First-principles data

| compound | symmetry | system | theory | mean QTAIM charge q(O) of 3 atoms 2.8 Å from the centre of the defect [e] | net Bader charge of one oxygen atom located 3.3 Å from the centre of the defect [e] | net Bader charge of one gallium atom located 3.4 Å from the centre of the defect [e] | net Bader charge of one oxygen atom located 3.4 Å from the centre of the defect [e] | net Bader charge of one oxygen atom located 3.6 Å from the centre of the defect [e] | net Bader charge of one gallium atom located 3.8 Å from the centre of the defect [e] |
|---|---|---|---|---|---|---|---|---|---|
| β-Ga<sub>2</sub>O<sub>3</sub> | C2/m | Mg<sub>Ga</sub>–H<sub>i</sub> pair, Ga site (6 × O, 1.94–2.07 Å), q = 0 | r2SCAN meta-GGA | -1.32 | -1.31 | 1.89 | -1.35 | -1.31 | 2.00 |